CaBi2ZrO6 (R-3) | DFT-r2SCAN | formation energy per atom: -2.4 eV per atom
trigonal Ga7InS2Se6 (#156) | PET-OMAD-S+D3(BJ) (machine-learned potential) | C44: 15.24 GPa | Poisson's ratio (Hill): 0.252
AgCu2Sn (Amm2) | PET-OMat-S (machine-learned potential) (remark: without LO-TO splitting) | highest optical phonon frequency at Γ: 190 1/cm
tetragonal MgTe2Zn (#115) | DFT-r2SCAN | lattice parameter along the a axis: 4.431 angstrom | cell length c: 12.67 angstrom | ρ: 4.603 g/cm^3 | average nearest-neighbour interatomic distance: 2.710 angstrom | min. Te–1NN distance: 2.668 angstrom | longest Te bond length in the first coordination shell: 2.781 angstrom
trigonal AlGa2PSb2 (#156) | PET-OMat-S (machine-learned potential) | average volume per atom: 27 Å^3/atom
TaAl (Cmcm) | MS0 | average volume per atom: 16 Å^3/atom
Sc2ZrPdPt2 (C2/c), -1% biaxial strain in the (001) plane | DFT-r2SCAN | DOS within ~0.4 eV of EF: 0.491 states/eV per atom | ΔE vs. the undeformed cell: 2.917 meV/atom | mean in-plane stress σ∥ (positive = tensile): -2.503 GPa
rhombohedral AlGa3In3Sb7 (#160) | DFT-r2SCAN | calculated band gap Eg: 0.0 eV